Computed values

We ran r²SCAN with HSE06 band edges on a vacancy on the sulfur sublattice in orthorhombic CoS3Sb (Pnma, #62) (crystallographic site 4c, frac. coords. [0.28, 0.25, 0.21]) (remark: further charges may be stable) and found that its emission FWHM at 300 K for hole capture in charge state -1 is 0.22 eV.
We ran HSE06 hybrid DFT on Ga on As's site in Ga2Al2As2O9 (Pbam) (remark: further charges may be stable) and found that its (0/−1) thermodynamic transition level above the valence band edge is 3.46 eV, its (0/−1) thermodynamic transition level below the conduction band edge is 1.54 eV, its (−1/−2) thermodynamic transition level above the valence band edge is 4.23 eV and its (−1/−2) thermodynamic transition level below the conduction band edge is 0.77 eV.
We ran r²SCAN+rVV10 with HSE06 band edges on a lithium substitutional on boron in hexagonal boron nitride (growth conditions giving the lowest defect formation energy) and found that its energy of formation for net charge 0 with the electron chemical potential at the VBM is 5.42 eV, its energy of formation for net charge -1 with the electron chemical potential at the VBM is 8.04 eV and its energy of formation for net charge -2 with the electron chemical potential at the VBM is 11.70 eV.
When the (101) face of tetragonal Ge2MgPt7 (I4/mmm, #139) (outermost layer half a plane of Mg, subsurface Pt) is calculated with r2SCAN meta-GGA, the surface formation energy is 1.76 J/m².
We ran r²SCAN with HSE06 band edges on Sn on Er's site in Er3CuSnS7 (P63) (in the growth that favours it most) and found that its energy of formation for net charge +1 with the electron chemical potential at the VBM is 0.17 eV, its energy of formation for net charge 0 with the electron chemical potential at the VBM is 0.92 eV and its energy of formation for net charge -1 with the electron chemical potential at the VBM is 1.72 eV.
We ran r2SCAN meta-GGA on the (0001) surface of C14 YMg2 (P63/mmc) (ending in half a plane of Y over 3 Mg) and found that its workfunction is 3.04 eV.
When Ba3Y4O9 (R32) is calculated with r2SCAN meta-GGA, the atomic volume is 17.1 Å^3/atom.
We ran r²SCAN+rVV10 on orthorhombic GeTe4Zr (Cmc21, #36) and found that its exfoliation energy per unit area is 22.8 meV Å⁻², its exfoliation energy per atom is 84 meV per atom, its ionization potential (IP) of the isolated layer is 4.96 eV and its χ (monolayer) is 4.00 eV.